DFT results

Calculations on a Zn atom (neighbours O at 1.96, 2.00, 2.07, 2.14 and 2.15 Å; nearest metal In at 2.96 Å; 2.23 Å from the defect) at an O vacancy (charge +2; the missing O was bonded to 2 In, 1 Ga and 1 Zn; nearest metals Zn at 2.2 Å, Ga at 2.4 Å, In at 2.4 Å, In at 2.6 Å and Zn at 3.5 Å) in amorphous In-Ga-Zn oxide (In:Ga:Zn = 2:1:1) with LAK on r2SCAN geometries (remark: such values missed their lab check; a learned potential made the glass) yield a ⁶⁷Zn quadrupolar coupling constant C_Q of 20.6 MHz and an asymmetry parameter of the nuclear quadrupole interaction of 0.80.
Calculations on the reaction C6H6N* + H2O → aniline + OH* at a full inhibitor layer of aniline (bound by aniline + OH* → C6H6N* + H2O; 3.6 per nm²) on wurtzite CoO(0001) with 5.7 bridging OH per nm² (a model of native cobalt oxide) (at a gas pressure of 10 Pa, in a 1.40 nm² simulation cell) with transition-state theory on optB88-vdW//r2SCAN+rVV10 (remark: r2SCAN+rVV10 missed its lab check on layers' densities and losses; includes a rearrangement of the surface; this method nearly closes the oxide's gap) yield an Arrhenius activation energy at 250 °C, relative to the adsorbed state of 0.15 eV and a lg(k/s⁻¹) for the reaction starting from the adsorbed state, 250 °C of 11.6.
With harmonic transition-state theory on optB88-vdW//rev-vdW-DF2, we obtain for the dissociation of Al(iPr-AMD)Cl2* into AlCl2* and iPr-AMD* on the Al/Ni-terminated NiAl(110) surface (iPr-amd: N,N'-diisopropylacetamidinate) (remark: the same calculation in rev-vdW-DF2 missed its lab check on barriers) a decadic logarithm of the forward rate coefficient in s⁻¹ at 200 °C of 8.3, a decadic logarithm of the forward rate coefficient in s⁻¹ at 300 °C of 9.1, a decadic logarithm of the forward rate coefficient in s⁻¹ at 400 °C of 9.7, a log10(k_rev/s⁻¹) at 300 °C, per site at unit coverages of 9.8 and a log10 of the reactive sticking coefficient at 300 °C of -0.3.
With HSE06, we obtain for Sb on Al's site in Al7BN8 in Cm (an ordered alloy, on the 4b site with 4 N neighbours at a mean 1.90 Å) (remark: the host's gap may be too narrow) an E(0/2-) - E_VBM of 4.42 eV and an E_CBM - E(0/2-) of 0.64 eV.
Calculations on the gas-phase reaction MoOCl4 + HCOOH → MoO(HCOO)Cl3 + HCl with transition-state theory with Eckart tunneling on r2SCAN-D4//ωB97X-D3(BJ) (remark: the same calculation in ωB97M-V missed its lab check on rates; overstated, as the saddle lies below the reactants) yield a base-10 logarithm of the limiting high-pressure rate constant k_∞ in cm³ molecule⁻¹ s⁻¹ at 100 °C of -13.1, a base-10 logarithm of the limiting high-pressure rate constant k_∞ in cm³ molecule⁻¹ s⁻¹ at 200 °C of -13.2, a base-10 logarithm of the limiting high-pressure rate constant k_∞ in cm³ molecule⁻¹ s⁻¹ at 300 °C of -13.2 and a base-10 logarithm of the limiting high-pressure rate constant k_∞ in cm³ molecule⁻¹ s⁻¹ at 400 °C of -13.2.
Calculations on the gas-phase dissociation AlCl3(thf) → AlCl2(thf) + Cl (thf: tetrahydrofuran) with B2GP-PLYP-D3(BJ)//ωB97X-D3(BJ) (remark: not checked against measurements) yield a ΔE_diss(0 K) of 5.35 eV.
Calculations on a full inhibitor layer of pyridine (bound by pyridine → pyridine*) on amorphous SiO2 surface with an OH density of 4.1 nm⁻² (1.45 nm² periodic slab, molecular surface concentration 2.1 nm⁻²) with r2SCAN+rVV10 (remark: one more molecule would fit; one patch of a glass that a learned potential made; the slab has a lower form; this layer may not form) yield a mean charge of a molecule's largest adsorbed fragment from Bader analysis of 0.08 e and a Δμ per cell vs. the uninhibited surface (positive for positive end outward) of 1.01 e Å.
With r2SCAN, we obtain for the 18 Ga atoms in non-crystalline In–Ga–Zn oxide with [In]:[Ga]:[Zn] = 1:1:2 (undefected host, quenched structure no. 2) (remark: not checked against measurements; a learned potential made the glass) a mean initial-state Ga 1s BE shift of the 16 atoms with 4 O nearest neighbors (vs. the overall Ga mean) of 0.04 eV.
With r2SCAN+rVV10//PBE0-D3(BJ), we obtain for the gas-phase reaction Pt(CH3)3Cp → Pt(CH3)Cp + C2H6 (remark: the same calculation in ωB97M-V missed its lab check on main-group barriers) a ΔH‡ at 298 K for one step of 194.9 kJ/mol.
With r2SCAN+rVV10//rev-vdW-DF2, we obtain for cyclic C(CH2CH3)CH2CH2CH2CH adsorbed on the Ru(10-11) surface (remark: the same calculation in rev-vdW-DF2 missed its lab check) an adsorption energy, with more negative values meaning stronger binding of -2.05 eV and a ΔE_f [CH4(g)/H2(g) reference] of 4.60 eV.
Calculations on a (311)-oriented TiC surface in Fm-3m (C termination, Ti site 0.32 Å deeper than the outermost atom, 15.7 Å slab with Ti-terminated back face, cleaved at a 0.65 Å interplanar gap, geometry optimized with 1×1 periodicity) with r2SCAN (remark: may depend on the slab's thickness; r2SCAN probably overstates the clean faces' magnetism) yield an atomic displacement along the outward surface normal from the bulk-truncated position of -0.04 Å, a displacement parallel to the surface from the ideal bulk site of 0.24 Å, a Bader effective charge Q of 1.52 e, a shortest titanium-carbon distance of 2.036 Å and an on-site magnetic moment m of 0.00 μB.
Calculations on solid Ni(C14H23)2 (C14H23 has SMILES CC(C)c1cc(C(C)C)c(C(C)C)[cH-]1) (molecular crystal, space group P-1, 1 formula unit per primitive cell) with rev-vdW-DF2 (remark: this method missed its lab check on differences between like compounds; probably too high, as the crystal has no thermal expansion or disorder) yield a molar entropy of sublimation at T = 298 K and p = 1 bar of 245 J/(mol K).
With ωB97M-V//r2SCAN+rVV10, we obtain for WF6(ads) on freestanding ML-WS2 (0.72 intact molecules per nm²) (remark: not checked against measurements) an E_ad (negative values indicate attraction to the surface) of -0.31 eV.
Calculations on the surface reaction CH3C(CH)CH(a) → CH3C(C)CH(a) + H(a) on the N termination of ε-TaN(10-11) with RPBE//rev-vdW-DF2 (remark: not checked against measurements) yield a reaction energy with each species adsorbed separately of -0.11 eV.
Calculations on oxygen vacancy near the a-SiO2/a-InGaZnO4 interface (2.2 Å into the amorphous InGaZnO4 from interface 1, total charge 0, reaction: the O vacancy + H2 → 2 H on its cations) with r2SCAN (remark: one path at one site in one model; may include a change elsewhere in the stack; not checked against measurements) yield a forward activation energy of 0.67 eV, a reverse barrier of 0.72 eV and a reaction energy of -0.06 eV.
Calculations on the reaction H* + H* → H2(g) (recombinative desorption) at the two atoms of one dimer (Si-H and Si-H) on H-covered Si(001)-2×1, calculated in a cell of four dimers (A = 1.18 nm² per surface cell) with HSE06-D3(BJ)//r2SCAN+rVV10 with a CCSD(T) cluster correction (remark: not checked against measurements) yield an E_rxn to fully separated products of 2.19 eV, a reaction energy with products still adsorbed of 2.14 eV and a desorption energy of the gaseous product of 0.05 eV.
Calculations on a vacuum-separated Hf0.5Zr0.5O2 (001) slab containing 6 cation planes and constructed from the non-centrosymmetric orthorhombic structure (space group Pca2_1) (polar axis c, Hf and Zr in alternate planes, at -3% biaxial strain, bare, faces named by its polarization as cut) with PBEsol on r2SCAN+rVV10 geometries (remark: not checked against measurements; the film left that phase as it relaxed, and what it became depends on the search) yield a slab excess energy over the equally strained bulk, divided by the combined area of both faces of 1.399 J/m^2, an energy with respect to strain-free monoclinic bulk (P21/c) of 503.3 meV per cation and a vacuum level offset ΔE_vac (positive polar face minus negative polar face) of 0.00 eV.
With harmonic transition-state theory on RPBE//rev-vdW-DF2, we obtain for the decomposition of adsorbed Al(CH3CH(CH3)O)(C2H5) to adsorbed Al(C2H5) and CH3CH(CH3)O fragments on the Al-terminated (110) surface of γ-TiAl a decadic logarithm of the forward rate coefficient in s⁻¹ at 200 °C of 5.9, a decadic logarithm of the forward rate coefficient in s⁻¹ at 300 °C of 7.0, a decadic logarithm of the forward rate coefficient in s⁻¹ at 400 °C of 7.9 and a log10(k_rev/s⁻¹) at 300 °C, per site at unit coverages of 7.6.
With rev-vdW-DF2 with HSE06 band edges, we obtain for Co at an interstitial site (Co_{i}) in cubic diamond (C) (Δμ_i = 0 for all elements, relative to the elemental phases) (remark: a lower state may be missing; not checked against measurements) a defect formation energy at mid-gap of 14.48 eV and a thermodynamically stable charge state at E_F = E_VBM + E_g/2 of 0.00 e.
With r2SCAN+rVV10, we obtain for Hf0.5Zr0.5O2 (Pca2₁) doped with Ce at 25% of the cation sublattice (no applied stress, one quasirandom Hf12Zr12Ce8O64 supercell, single-domain homogeneous reversal by way of the T phase (P4_2/nmc)) a V/N_cation at the transition state of 35.34 Å3 and a calculated energy band gap (at the transition state) of 2.34 eV.
With RPBE//rev-vdW-DF2, we obtain for the transformation of surface-bound MoO(NH2)Cl2 into surface-bound MoO(HCl)(NH)Cl on the Mo/N-terminated (001) facet of β-phase Mo2N a barrier height from the adsorbed reactant to the transition state of 2.48 eV.
With transition-state theory with Eckart tunneling on PW6B95-D3(BJ)//ωB97X-D3(BJ), we obtain for the gas-phase reaction HfCl4 + Si(OH)(OSiH3)3 → Hf(OH)Cl3 + SiCl(OSiH3)3 (second reactant: a molecular model of a lone silanol; surface modeled: silica) (remark: not checked against measurements; another of the model's groups binds in the highest saddle, which may lie too low; overstated, as the saddle lies below the reactants) a base-10 logarithm of the limiting high-pressure rate constant k_∞ in cm³ molecule⁻¹ s⁻¹ at 100 °C of -18.3, a base-10 logarithm of the limiting high-pressure rate constant k_∞ in cm³ molecule⁻¹ s⁻¹ at 200 °C of -18.1, a base-10 logarithm of the limiting high-pressure rate constant k_∞ in cm³ molecule⁻¹ s⁻¹ at 300 °C of -17.9 and a base-10 logarithm of the limiting high-pressure rate constant k_∞ in cm³ molecule⁻¹ s⁻¹ at 400 °C of -17.7.
With r2SCAN+rVV10, we obtain for single Pb atom on freestanding pristine monolayer 1T-HfSe2 (remark: not checked against measurements; may not be converged; assumes that the spin changes freely) an activation energy for penetration of the sheet from the site where it lands of 4.09 eV.
With LC-ωPBE-D3(BJ)/SMD//B3LYP-D4, we obtain for the aqueous cleavage of the Si-O bond of Si(CH3)3-OSiH3 (a cluster model of a low-k organosilicate) by HF with acetic acid (adduct-free direct pathway, 1 M etchant as a preformed complex, 3 added explicit waters) (remark: this method missed its lab check; the change with temperature is unreliable) a log10 of the per-bond transition state theory rate in s⁻¹ at 80 °C with 1 M preformed etchant complex of -2.7.